First-principles data

Within transition-state theory on optB88-vdW//r2SCAN+rVV10, the reaction [C2H5O]* + HfCl4 → Cl* + [C2H5O]HfCl3* at a full inhibitor layer of ethanol (bound by EtOH → C2H5O* + ½ H2; 5.7 per nm²), less one molecule per cell, on bare Ru(0001) surface (1.57 nm² surface unit cell, gas-phase pressure of 10 Pa) (remark: not checked against measurements; an unconfirmed saddle; with estimated vibrations) is found to have a log10 of the reverse rate constant in s⁻¹ (250 °C) of 11.2 and a log10 of the reaction probability per collision (250 °C) of 0.0. Within r2SCAN+rVV10, Li/Ga co-substituted wurtzite ZnO with cation-site fractions of 8.33% Li and 8.33% Ga (fully relaxed Zn40Li4Ga4O48 supercell, one special quasi-random structure) is found to have an effective coordination number of Zn of 3.9, a mean bond length of Zn of 1.961 Å, an effective coordination number of Li of 4.0, a mean bond length of Li of 1.956 Å, an effective coordination number of Ga of 4.0 and a mean bond length of Ga of 1.865 Å. Within r2SCAN-D4//ωB97X-D3(BJ), the gas-phase In(CH3)3 + SiH2I2 ligand-exchange product complex before dissociation into In(CH3)2I and SiH2ICH3 (S = 0) (remark: not checked against measurements) is found to have an enthalpy at 298 K relative to the separated reactants of -147.3 kJ/mol. Within r2SCAN ΔSCF on r2SCAN+rVV10 geometries, a C atom (in C3H7Cl2Si; bonded to 2 H, C and Si) of the adsorbed product of the step O-H* + Si(nPr)Cl3 → O-Si(nPr)Cl2* + HCl on HfO2(-111) (monoclinic, hydroxylated, 2.3 terminal OH nm⁻² + 2.3 bridging OH nm⁻²) (surface coverage 0.76 nm⁻²) (remark: its lab check passed, but had no case like this; the product may have lower forms) is found to have a core-level C 1s binding energy (from the vacuum level of the adsorbate-free surface, calibrated to one measured line) of 288.47 eV. An ordered monolayer of the sulfonic acid C8H18O3S (R-SO3H → RSO3* + H*, R = octyl, H* on a surface anion) on bare α-Al2O3(0001) (5.11 molecules per nm², 1 per cell) was studied in rev-vdW-DF2 (remark: not checked against measurements), where its reaction energy per molecule (from the uncoated surface and the gas, negative if favourable) equals -2.96 eV and its reaction energy per area (from the uncoated surface and the gas, negative if favourable) equals -15.1 eV/nm². Within LAK on r2SCAN geometries, a Ga atom (bonded to 4 O at 1.80 to 1.86 Å) in amorphous oxide with a metal composition of In:Ga:Zn = 1:2:1 (quenched structure 1, no defects) (remark: such values missed their lab check; a learned potential made the glass) is found to have a quadrupole coupling C_Q of ⁷¹Ga of -10.3 MHz. Within r2SCAN+rVV10, Au2/4H-SiC(0001):H (one H on each top-layer Si) (lowest-energy configuration found, surface reaction allowed) (remark: this method missed its lab check; it reacts with the surface, and a lower structure may well be missing) is found to have a binding energy per atom against isolated adatoms (positive if bound) of 1.04 eV, an energy per atom relative to the bulk metal of 1.50 eV and a binding energy per atom against free atoms (positive if bound) of 2.32 eV. Within LAK on r2SCAN geometries, an O atom (bonded to 1 In and 3 Zn at 1.98 to 2.16 Å) in amorphous oxide with a metal composition of In:Ga:Zn = 4:2:3 (quenched structure 4, no defects) (remark: such values missed their lab check; a learned potential made the glass; the sign means little, as η is near 1) is found to have a quadrupole coupling C_Q of ¹⁷O of -2.15 MHz. Within harmonic transition-state theory on rev-vdW-DF2, SiClF(a) → SiF(a) + Cl(a) on the Si-terminated (10-12) face of NbSi2 (remark: this method missed its lab check on barriers) is found to have a log10 of the forward rate constant in s⁻¹ (200 °C) of 10.3, a log10 of the forward rate constant in s⁻¹ (300 °C) of 10.6, a log10 of the forward rate constant in s⁻¹ (400 °C) of 10.9 and a log10 of the backward rate constant in s⁻¹ (300 °C, per site at unit coverages) of 4.3. Bis(cyclopentadienyl)dihydridomolybdenum adsorbed on bare W(110) surface (1.13 nm² surface unit cell, gas-phase pressure of 10 Pa) was studied in transition-state theory on r2SCAN+rVV10 (remark: the adsorbed molecule has a nearly broken bond), where its log10 of the equilibrium fractional coverage by the intact molecule, ignoring reactions (250 °C) equals 0.0. Within HISS, C on Si's site with added H near the interface of HfO2/SiO2 on Si0.75Ge0.25(001) strained to Si (Si0.75Ge0.25 side, 3.1 Å from interface 1, i.e. the upper (001) face of Si0.75Ge0.25 meeting SiO2) (remark: one site in one model; not checked against measurements) is found to have a binding energy (positive if bound) relative to a free H atom (charge 0 before and after) of 2.19 eV, a binding energy (positive if bound) relative to a free H atom (Fermi level at the VBM of Si0.75Ge0.25) of 2.19 eV, a binding energy (positive if bound) relative to a free H atom (Fermi level at mid-gap of Si0.75Ge0.25) of 2.19 eV and a binding energy (positive if bound) relative to a free H atom (Fermi level at the CBM of Si0.75Ge0.25) of 2.37 eV. Within CCSD(T)//PBE0-D3(BJ), the gas-phase reaction RuCp(allyl)(CO) + NH3 → Ru(allyl)(NH2)(CO) + CpH (remark: not checked against measurements; the saddle lies below the separated products; the barrier from the reactants' complex may be much higher) is found to have an activation enthalpy at 298 K (one step, from separated reactants) of 188.2 kJ/mol. Within HSE06 (partly with r2SCAN force constants) + T-matrix and Boltzmann transport, interstitial W in C (Fd-3m) (neutral) (remark: the same calculation in r2SCAN missed its lab check; from a small supercell, whose images affect the defect strongly) is found to have a lattice thermal conductivity at 300 K (1e17 defects/cm³) of 2560 W/(m K), a lattice thermal conductivity at 300 K (1e18 defects/cm³) of 2270 W/(m K), a lattice thermal conductivity at 300 K (1e19 defects/cm³) of 1340 W/(m K) and a lattice thermal conductivity at 300 K (1e20 defects/cm³) of 364 W/(m K). Within ωB97M-V//ωB97X-D3(BJ), gaseous HfF3(OH) (name: trifluoro(hydroxo)hafnium) is found to have a O 2p share of the orbital emptied by vertical ionization of 86 %, a F 2p share of the orbital emptied by vertical ionization of 9 %, a Hf 5d share of the orbital emptied by vertical ionization of 4 % and a root-mean-square radius of the orbital emptied by vertical ionization of 1.2 Å. Within DD-PBE0 on HSE06 geometries, the H_i–Fe_i center in silicon-I (q = 0, S = 3/2, approximate Cs symmetry) is found to have a net spin on all the Fe atoms of 2.51 electrons, a net spin on all the H atoms of 0.02 electrons and a net spin on all the Si atoms of 0.47 electrons. wurtzite Al0.67Sc0.33N with Gd on 4.17% of the cation sites (stress-free, one quasi-random Al30Sc16Gd2N48 cell, uniform polarization reversal through the layered hexagonal structure) was studied in r2SCAN meta-GGA (remark: not checked against measurements), where its switching barrier equals 107.8 meV per formula unit and its energy of the reversed state relative to the start, with the dopants left in place equals 1.9 meV per formula unit. A vanadium-on-calcium substitution in α-calcium fluoride was studied in HSE06 hybrid DFT, where its distance from the V atom to its nearest neighbour, F (charge -1) equals 2.08 Å and its displacement of the V atom from the lattice site (charge -1) equals 1.02 Å. Within LC-ωPBE-D3(BJ)/SMD//B3LYP-D4, peracetic acid oxidation of the Ge–Ge bond of the Ge model cluster GeH2(GeH3)–GeH3 in water (extra explicit H2O: 3, etchant: 1 mol/L, mechanism: one-step oxidation) (remark: this method missed its lab check; the change with temperature is unreliable; B3LYP-D4 and ωB97M-V disagree, so the saddle may be misplaced; ωB97M-V's barriers for Ge and SiGe are far above those from measured etch rates) is found to have a log10 of the Eyring rate per bond in s⁻¹ (80 °C, 1 mol/L of etchant) of -15.7. Within HSE06 hybrid DFT, the P_i defect in zinc-blende Ge0.5Si0.5 (remark: a lower state may be missing; this method missed its lab check) is found to have a transition level above valence band (+1/0) of 0.41 eV, a transition level below conduction band (+1/0) of 0.68 eV, a transition level above valence band (0/-1) of 0.68 eV and a transition level below conduction band (0/-1) of 0.42 eV. Within optB88-vdW//rev-vdW-DF2, the reaction Mo(PhEt)* → Mo(cyclo[C(CHCH3)CHCHCHCHCH])* + H* on Mo(110) (PhEt: ethylbenzene) (remark: the same calculation in rev-vdW-DF2 missed its lab check) is found to have an activation barrier from the adsorbed reactant of 0.55 eV. the dissociative attachment process e + TiCl4(PH3) → Cl + TiCl3(PH3)⁻ in the gas phase was studied in r2SCAN-D4//ωB97X-D3(BJ) (remark: not checked against measurements), where its thermochemical threshold energy at 0 K equals 1.82 eV. gaseous BMe3(OH2) (name: aquatrimethylboron) was studied in binary-encounter-Bethe (BEB) theory on Hartree-Fock orbitals with an ωB97M-V threshold (remark: not checked against measurements), where its peak total electron-impact ionization cross section equals 13.7 Å² and its electron energy at the peak of the ionization cross section equals 74 eV. The Ag_Pb defect in orthorhombic lead zirconate (at the 4h position with 8 O nearest neighbours, average bond length 2.73 Å) was studied in r2SCAN with HSE06 band edges (remark: a charge may not be stable; this method missed its lab check), where its lowest stable charge equals -3 e. Within HSE06 on r2SCAN+rVV10 geometries, bilayer ZrSe2 (antiparallel, AbC AcB stacking) (anion positions in capital letters, lowest atomic plane first) (remark: not checked against measurements) is found to have a valence band maximum relative to the vacuum above (at Γ) of -6.124 eV, a share of the valence band maximum on layer 1 from the bottom of 74 %, a share of the valence band maximum on layer 2 from the bottom of 26 %, a conduction band minimum relative to the vacuum above (at M) of -4.998 eV, a share of the conduction band minimum on layer 1 from the bottom of 2 % and a share of the conduction band minimum on layer 2 from the bottom of 98 %.